First-principles data

compound & theory & remark & ΔE_rxn (species adsorbed separately) [eV] \\
\hline
the reaction NH2* → NH* + H* on Ru(10-15) & r²SCAN+rVV10//rev-vdW-DF2 & not checked against measurements & -0.09 \\